Calculated properties

We ran PBE0-D3(BJ)//ωB97X-D3(BJ) on gaseous FeCpMe(CO) (name: carbonyl(cyclopentadienyl)(methyl)iron) (remark: the singlet is spin-contaminated, so the true gap is probably about twice this) and found that its electronic energy of the singlet relative to the triplet is 0.41 eV.
When a C atom (in C3H5O; bonded to 3 H and C) of reacted EtCOOH (split into C3H5O (on Co and Si) and OH (on Si)) on CoSi2(111) (bare, Si-Co-Si termination) (coverage 0.91 × 10¹⁴ cm⁻²) is calculated with r²SCAN on r²SCAN+rVV10 geometries (remark: other products may be lower), the Bader charge of C (ground state) is 0.01 e, the Bader charge of C (with the core hole, counting its charge) is -1.09 e and the adsorbate's gain of Bader electrons with the core hole (which overstates the charge transfer) is 0.48.
When Si-Si bond cleavage by aqueous HF2⁻ at SiH2-SiH2 in the SiH2(SiH2)3 ring cluster model of amorphous silicon (3 additional explicit water molecules, 1 M etchant, associative mechanism) is calculated with B3LYP-D4/C-PCM (remark: this method missed its lab check), the Gibbs energy rise at 25 °C (between the two points that set ωB97M-V's barrier) is 76.5 kJ/mol.
When Si(111):H with one H on every top-layer Si atom, after uptake of 3.5 HCl per nm² (cell area 1.15 nm²) is calculated with r²SCAN+rVV10 (remark: a rebuilt layer, which a real surface needn't reach), the mean Bader charge (added Cl bonded to 1 Si) is -0.77 e and the mean Cl-Si bond length (added Cl bonded to 1 Si) is 2.057 Å.
We ran optB88-vdW//rev-vdW-DF2 on the surface dissociation step CH3CHCH2* + * → CH3CHCH* + H* on Hf/N-terminated HfN(100) (remark: not checked against measurements; the program warned about an electronic state) and found that its reaction energy (each species adsorbed separately) is 0.11 eV.
We ran r²SCAN with spin–orbit coupling + Boltzmann transport with a constant mean free path on Sr3Ag2 (R-3) (r2SCAN structure) (remark: not checked against measurements) and found that its transverse orbital magnetoresistance Δρ/ρ (averaged over three axes, with field times mean free path at 100 T nm) is 6.2 %, its transverse orbital magnetoresistance Δρ/ρ (averaged over three axes, with field times mean free path at 1000 T nm) is 110 %, its longitudinal orbital magnetoresistance Δρ/ρ (averaged over three axes, with field times mean free path at 100 T nm) is 3.5 % and its longitudinal orbital magnetoresistance Δρ/ρ (averaged over three axes, with field times mean free path at 1000 T nm) is 45 %.
When Ge:HfO2 in the non-polar Pbcn phase, 37.5% Ge on cation sites (zero pressure, one Hf20Ge12O64 SQS) is calculated with r²SCAN+rVV10, the effective coordination number of Ge is 5.5, the mean bond length of Ge is 1.902 Å, the effective coordination number of Hf is 5.8, the mean bond length of Hf is 2.076 Å, the effective coordination number of O is 2.7 and the mean bond length of O is 1.993 Å.
When oxygen vacancy near the a-Al2O3/a-In3GaZn2O8 interface (z = 4.2 Å into a-Al2O3 (z = 0 at interface 2), bonding neighbors: 3 Al) is calculated with HSE06 (remark: one site in one model; one charge is only metastable; not converged with the cell's size; an unsure charge correction; a lower structure may be missing; this method missed its lab check), the transition level above valence band of amorphous Al2O3 (+2/0) is 4.13 eV and the transition level below conduction band of amorphous Al2O3 (+2/0) is 1.31 eV.
We ran HSE06 on a nitrogen substitutional on oxygen in ZnO (charge +1, spin 1, about C1 symmetry, nucleus: O with 4 Zn at 1.96 to 1.99 Å, 3.12 Å from the atom with the most spin) (remark: this charge is never the stable one) and found that its principal ¹⁷O hyperfine value (smallest in size) is 0.06 MHz, its principal ¹⁷O hyperfine value (middle in size) is 0.22 MHz, its principal ¹⁷O hyperfine value (largest in size) is -10.7 MHz and its core-polarization part of the isotropic ¹⁷O hyperfine coupling is 2.92 MHz.
We ran ωB97M-V//ωB97X-D3(BJ) on the gas-phase dissociative electron attachment e⁻ + Si(NMe2)2(OEt) → Si(NMe2)2 + OEt⁻ (remark: not checked against measurements) and found that its thermochemical threshold energy at 0 K is 1.18 eV.
We ran LAK on r²SCAN geometries on N-substituted diamond (Fd-3m, N/(N+C) = 1.56%, N content 2.8×10²¹ cm⁻³) (neutral dopants in a periodic supercell, lattice constants fixed at the undoped r2SCAN values, 3m site symmetry, without SOC) (remark: not checked against measurements) and found that its calculated mean energy of the minority-spin impurity band in the gap (above the valence band edge) is 4.48 eV, its calculated bottom of the minority-spin impurity band in the gap (above the valence band edge) is 3.91 eV, its calculated top of the minority-spin impurity band in the gap (above the valence band edge) is 4.75 eV, its filling of the minority-spin impurity band in the gap is 0.0 %, its share on N of the minority-spin impurity band in the gap is 19 % and its share on N's neighbors of the minority-spin impurity band in the gap is 43 %.
We ran r²SCAN with semicore states on an O atom (bonded to 1 In, 1 Ga and 1 Zn at 1.86 to 2.18 Å) in amorphous In-Ga-Zn-O (In:Ga:Zn = 3:1:2) (non-defective cell, melt-quench realization 6) (remark: such values missed their lab check; a learned potential made the glass) and found that its quadrupole coupling C_Q of ¹⁷O is 3.55 MHz.